DFT results

Calculations on A15 IrMo3 with hybrid DFT (HSE06) yield a minimum optical phonon frequency ω_min at the Γ point (imaginary modes negative) of 79.25 cm^-1.
With DFT (r2SCAN), we obtain for ordered Cd0.5Hg0.5S0.5Se0.5 (space group R3m, no. 160) a minimum optical phonon frequency ω_min at the Γ point (imaginary modes negative) of 19.96 cm^-1.
With DFT (r2SCAN), we obtain for In2PbCl6 (indium lead chloride) (space group R3, no. 146) (same cell size and shape as In2PbBr6) a minimum optical phonon frequency ω_min at the Γ point (imaginary modes negative) of 34.46 cm^-1, an average high-frequency dielectric constant of 3.209, a directionally averaged long-wavelength refractive index of 1.791 and a linear birefringence (e-ray index minus o-ray index) of 0.013.
With DFT (r2SCAN), we obtain for Sr3CaS4 (space group Pm-3m) a minimum optical phonon frequency ω_min at the Γ point (imaginary modes negative) of 87.66 cm^-1, an average high-frequency dielectric constant of 4.350, a directionally averaged long-wavelength refractive index of 2.086 and a linear birefringence (e-ray index minus o-ray index) of 0.000.
With PET-OMat-S (machine-learned potential), we obtain for Ca4BiTe2Br (space group I4/mmm) a minimum optical phonon frequency ω_min at the Γ point (imaginary modes negative) of 48.70 cm^-1.
Calculations on Pt5Pd (space group Cmmm) (+4.5% shear strain between [001] and [100]) with PET-MAD-S 1.6 (machine-learned potential) yield a minimum optical phonon frequency ω_min at the Γ point (imaginary modes negative) of 91.92 cm^-1.
Calculations on ZrGe2 (zirconium germanide) (space group Fddd, no. 70) with hybrid DFT (HSE06) yield a minimum optical phonon frequency ω_min at the Γ point (imaginary modes negative) of 98.30 cm^-1.
Calculations on Sc2HgSe2Te2 (space group C2, no. 5) (same cell size and shape as HgGa2Se2Te2) with PET-OMat-S (machine-learned potential) yield a minimum optical phonon frequency ω_min at the Γ point (imaginary modes negative) of 20.21 cm^-1.
With hybrid DFT (HSE06), we obtain for ZrTiPbN2 (zirconium titanium lead nitride) (space group Cmcm, no. 63) (same cell size and shape as ZrTiPbO2) a minimum optical phonon frequency ω_min at the Γ point (imaginary modes negative) of 41.21 cm^-1.
With DFT (LDA), we obtain for MgHfGa2 (space group P4/mmm) a minimum optical phonon frequency ω_min at the Γ point (imaginary modes negative) of 132.0 cm^-1.
Calculations on Ag2CO3 (space group P2_1/m, no. 11) with DFT (r2SCAN) yield a minimum optical phonon frequency ω_min at the Γ point (imaginary modes negative) of 16.59 cm^-1.
Calculations on ordered Rb0.5K0.5AgSe (space group P4mm, no. 99) with PET-MAD-S 1.6 (machine-learned potential) yield a minimum optical phonon frequency ω_min at the Γ point (imaginary modes negative) of 49.42 cm^-1.